| Formula | Symmetry | Case | Method | Remark | γ_surf [J m⁻²] |
|---|---|---|---|---|---|
| (100) Zr2Ti3Ge4 surface | No. 14 | 13.0 Å film | r2SCAN+SOC | doubtful: it includes the strain energy of another functional's geometry | 1.75 |
| Zr2TiO6 | P42/mnm | (100) surface, 9.5 Å film | rigid-ion Morse (force field) | - | 2.29 |
| ZrSe2 | Pca21 | (100) surface, 13.3 Å film | rev-vdW-DF2 | doubtful: it includes the strain energy of another functional's geometry | 0.92 |
| (001) trirutile NiTa2O6 surface | - | 18.0 Å film | HSE | - | 2.35 |
| (100) CoAgAl2 surface | No. 119 | 11.0 Å film | r2SCAN+rVV10 | - | 1.90 |
| NaBa2O6I | Fm-3m | (110) surface, 5.9 Å film | GGA-PBEsol | - | 0.75 |
| (10-10) V3Mo3Sb2 surface | No. 155 | 10.1 Å film | GGA-PBEsol | - | 2.30 |
| (010) Co2V2O7 surface | No. 12 | 4.2 Å film | SevenNet-0 (machine-learned potential) | - | 0.59 |
| stannite Cu2HgGeS4 | I-42m | (100) surface, 13.6 Å film | HSE12 | doubtful: it includes the strain energy of another functional's geometry | 1.00 |
| Ca2AuN | Cmcm | (110) surface, 3.4 Å film | LDA | doubtful: it includes the strain energy of another functional's geometry | 0.98 |
| ScSeS | C2/m | (001) surface, 5.0 Å film | GGA-PBEsol | - | 0.25 |
| (11-20) Ag2Cu7 surface | No. 148 | 4.6 Å film | EAM (force field) | - | 1.24 |